DFT results

titanium aluminide (TiAl) (P-6m2, hexagonal), (11-20)-oriented surface, 8.6 Å thick film
functional: DFT-PBEsol
remark: doubtful: it includes the strain energy of another functional's geometry
surface energy: 1.77 J/m2

Li6Cl5Br (P2/m), neutral Cl vacancy (site 2 of 3), 24-atom cell
functional: WC
computed widest gap near the Fermi level: 2.769 eV
computed gap between filled and empty levels: 0.315 eV

copper tungsten sulfide (Cu<sub>2</sub>WS<sub>4</sub>) (P-42m, tetragonal), nanosheet, 3 ML
functional: PBE+D3(BJ)
cleavage energy: 0.40 J/m2

YGa<sub>4</sub>AlN<sub>6</sub> (Cm, monoclinic), neutral gallium vacancy (site 2 of 2), 36-atom supercell
functional: DFT (r2SCAN)
mean outward shift of the defect site's first shell of neighbours: 0.099 Å
largest shift of a host atom: 0.197 Å

silicon carbide (SiC) (C2/m, monoclinic), neutral silicon vacancy (3-fold site), supercell of 48 atoms, under silicon-rich conditions
functional: r2SCAN+D3(BJ)
defect formation energy: 3.25 eV

ordered Zr<sub>0.25</sub>Ti<sub>0.75</sub>O<sub>2</sub> (C222, orthorhombic), neutral titanium vacancy (site 1 of 2), 36-atom supercell, referenced to the pure elements
functional: SevenNet-0 (machine-learned potential)
defect formation energy: 12.70 eV

ordered CrOBr<sub>0.5</sub>Cl<sub>0.5</sub>, nanosheet
functional: HSEsol
ionization energy: 7.20 eV

ZrLiSiAs (P4/nmm)
functional: DFT-PBE
density of states within about 0.2 eV of the Fermi level: 0.191 states/eV per atom

(11-20)-oriented ordered AlP<sub>0.8</sub>As<sub>0.2</sub> surface (R3m, rhombohedral), 3.9 Å thick film
functional: DFT (LDA)
ionization energy: 6.12 eV

boron antimonide (BSb) (Fmm2, orthorhombic), nanosheet, 3 ML
functional: rev-vdW-DF2
remark: doubtful: the cells may differ in a second way, such as a distortion that only some of them made, so their differences needn't come from the stated change
mean distance to the nearest neighbour: 2.187 Å
height between the outermost atoms: 7.184 Å
mean spacing of the layers: 3.335 Å

(100)-oriented ordered ZnS<sub>0.6</sub>Te<sub>0.4</sub> surface (C2, monoclinic), 8.9 Å thick film
functional: DFT-PBE
electron affinity: 3.77 eV

(11-20)-oriented ordered Sn<sub>1.5</sub>Ge<sub>0.5</sub>C surface (P3m1, trigonal), 3.8 Å thick film
functional: DFT-PBEsol
electron affinity: 4.20 eV

Ga<sub>2</sub>AlP<sub>2</sub>As (P3m1, trigonal), gallium-site indium (next to 1 As and 3 P), 1/8 substitution
functional: PBE+D3(BJ)
computed widest gap near the Fermi level: 1.470 eV
computed gap between filled and empty levels: 1.470 eV

antimony sulfoiodide (SbSI) (Pnma, orthorhombic), iodine-site selenium, 1/8 substitution
functional: PET-OMat-S+D3(BJ) (machine-learned potential)
substitution energy: 1.30 eV

Cu<sub>2</sub>GaBSe<sub>4</sub> (I-4, tetragonal)
functional: DFT (LDA)
bulk modulus: 92 GPa

Zr<sub>2</sub>CN (R-3m, rhombohedral), neutral carbon vacancy, 28-atom supercell, referenced to the pure elements
functional: PET-MAD-S 1.6 (machine-learned potential)
defect formation energy: 1.88 eV

(110)-oriented epsilon-FeSi-type nickel monosilicide surface, 9.6 Å thick film
functional: DFT-PBE
mean distance to the nearest neighbour: 2.318 Å
distance between the film's outermost nuclei: 9.123 Å
shortest distance between two atoms: 2.271 Å

ordered InSe<sub>0.75</sub>S<sub>0.25</sub> (Pmn2<sub>1</sub>, orthorhombic), nanosheet, layer number N = 1
functional: HSE06@PBE
computed smallest direct gap: 2.455 eV

FeNbSe<sub>4</sub> (Cm, monoclinic)
functional: r2SCAN+rVV10
remark: doubtful: it includes the strain energy of another functional's geometry
energy of formation: -0.56 eV/atom

ordered Al<sub>0.125</sub>In<sub>0.25</sub>Ga<sub>0.625</sub>As (Cm, monoclinic)
functional: DFT-PBE
energy of formation: -0.32 eV/atom

IrCu (P-6m2, hexagonal)
functional: DFT-PBEsol
lattice constant a: 2.655 Å
lattice constant c: 4.275 Å

cesium hexafluorostannate (Cs<sub>2</sub>SnF<sub>6</sub>) (P-3m1, trigonal), (11-20)-oriented surface, 6.3 Å thick film
functional: DFT-PBEsol
computed smallest direct gap: 5.504 eV

Cs<sub>4</sub>RbCa<sub>2</sub>As<sub>3</sub> (I4/mmm, tetragonal)
functional: AM05
hole mass (harmonic mean over directions): 0.699 m_e
energy of mixing from Rb5Ca2As3 and Cs5Ca2As3 in the I4/mmm structure: 5.118 meV/atom

AgSe (F-43m), (110) surface, 19.0 Å film
functional: DFT-PBE
surface energy: 0.24 J/m2